{"compound": "RuB4", "space_group": "Pnnm", "system": "at 2 GPa", "method": "DFT (PBE)", "density of states within about 0.2 eV of the Fermi level [states/eV per atom]": 0.243}
{"compound": "cubic Pb3Sr", "space_group": "Pm-3m", "system": "(111)-plane biaxial strain: +3%", "method": "DFT (LDA)", "density of states within about 0.2 eV of the Fermi level [states/eV per atom]": 0.321, "energy relative to the unstrained cell [meV/atom]": 12.95, "mean in-plane stress, positive in tension [GPa]": 2.232}
{"compound": "cubic ordered Ta0.5Nb0.5Co2", "space_group": "F-43m", "system": "ferromagnetic (001) planes stacked antiferromagnetically", "method": "DFT (PBEsol)", "density of states within about 0.2 eV of the Fermi level [states/eV per atom]": 1.539, "energy relative to the ferromagnetic start [meV per Co atom]": 0.01}
{"compound": "fluorite-type CoSi2", "space_group": "Fm-3m", "system": "+1.5% biaxial strain in the (001) plane", "method": "DFT (r2SCAN)", "density of states within about 0.2 eV of the Fermi level [states/eV per atom]": 0.336, "mean Fermi velocity [10⁵ m/s]": 7.644}
{"compound": "Zn2LaTaN4", "space_group": "I-4m2", "system": "at 6 GPa", "method": "DFT (LDA)", "density of states within about 0.2 eV of the Fermi level [states/eV per atom]": 0.022}
{"compound": "hexagonal antiperovskite Ba3LiN", "method": "DFT (PBEsol)", "density of states within about 0.2 eV of the Fermi level [states/eV per atom]": 0.771}
{"compound": "Ge2P2Te", "system": "isolated sheet", "method": "r2SCAN+D3(BJ)", "remark": "doubtful", "density of states within about 0.2 eV of the Fermi level [states/eV per atom]": 0.353}
{"compound": "tetragonal NbZrPb2O6", "space_group": "P4/mmm", "method": "DFT (PBE)", "density of states within about 0.2 eV of the Fermi level [states/eV per atom]": 0.405}